Simulation summary

formula  space group  system  functional  remark  result
L10 CoPt  -  Ca_Pt, 1 in 16  GGA-PBEsol  -  density of states within about 0.4 eV of the Fermi level 1.185 states/eV per atom; spin polarisation near the Fermi level -57.44 %; net spin moment of the cell 34.55 μB; largest spin moment on one atom 1.854 μB
Heusler HfCu2Al  Fm-3m  Zn substituting for Cu, 1 in 16  r²SCAN  -  density of states within about 0.4 eV of the Fermi level 0.293 states/eV per atom
tetragonal W2Mn4GeSi  P4/mmm, #123  -  mBEEF  -  density of states within about 0.4 eV of the Fermi level 0.360 states/eV per atom
tetragonal Ag-In-Al compound Ag12InAl3  P4/mmm, #123  -  r2SCAN+D4+SOC  doubtful  density of states within about 0.4 eV of the Fermi level 0.305 states/eV per atom
trigonal Hg2NbF6 (mercury niobium fluoride)  P-31m, #162  -  HSE  -  density of states within about 0.4 eV of the Fermi level 0.079 states/eV per atom
rhombohedral Mg-Fe-Co compound Mg2FeCo3  R-3m, #166  -  HSE  -  density of states within about 0.4 eV of the Fermi level 0.265 states/eV per atom; spin polarisation near the Fermi level -2.70 %; largest spin moment on one atom 3.292 μB
monoclinic Y4Au4Si3Ge  Cm, #8  -  r2SCAN+SOC  doubtful: the average over energy may be far from the value at the Fermi level itself, and can even change the other way  density of states within about 0.4 eV of the Fermi level 0.362 states/eV per atom
trigonal Hf-Ti-Al compound HfTi3Al2  P-3m1, #164  Ta_Hf, 1 in 6  N12  -  density of states within about 0.4 eV of the Fermi level 1.017 states/eV per atom